First-principles data

Within SevenNet-l3i5+D3(BJ) (machine-learned potential), ordered Mg0.25Hg0.75S0.25Se0.5Te0.25 (#8) (+1.2% biaxial strain in the (100) plane) is found to have a softest optical mode frequency at q = 0 (negative if unstable) of 15.09 cm⁻¹.

AlN (aluminum nitride) (#216) (+2% biaxial strain in the (001) plane) was studied in DFT (r2SCAN), where its E_strain equals 7.104 meV atom⁻¹ and its half-trace of the in-plane stress tensor (compression negative) equals 5.513 GPa.

Within SCAN+rVV10, In2Al5As4P3 (R3m) (remark: doubtful: it includes the strain energy of another functional's geometry) is found to have an enthalpy of formation of -0.52 eV per atom.

Within PET-OMAD-S (machine-learned potential), In2B4P3Sb3 (#156) is found to have an enthalpy of formation of 0.19 eV per atom.

Within PET-OMAD-S (machine-learned potential), ordered In0.5Ga0.5N (#160) (at 16 GPa) is found to have a mean atomic volume of 12.3 Å³ per atom.

LiScSSe (#160) was studied in DFT (PBEsol), where its enthalpy of formation equals -1.67 eV per atom.

V2RhGa (P4/mmm) was studied in r²SCAN+SOC, where its electronic density of states near the Fermi level (within about 0.2 eV) equals 0.994 states/eV per atom.

SrAl2Sb2 (R-3m) was studied in DFT (LDA), where its electronic density of states near the Fermi level (within about 0.2 eV) equals 0.037 states/eV per atom.

Cd3Mn2SeTe4 (I-4m2) (on the lattice of Cd3Zn2SeTe4) was studied in DFT (r2SCAN), where its largest on-site spin moment equals 4.500 μ_B.

Within DFT (LDA), ordered Zr0.25Ti0.75Te2 (#166) (-1.5% uniaxial strain along [1-100], other dimensions held) is found to have an electronic density of states near the Fermi level (within about 0.4 eV) of 0.491 states/eV per atom.

SrAg2PbS4 (I-42m) (-0.75% uniaxial strain along [100]) was studied in DFT (r2SCAN), where its computed band gap equals 0.00 eV.

NiLaSb (#194) was studied in optB88-vdW, where its enthalpy of formation equals -0.90 eV per atom.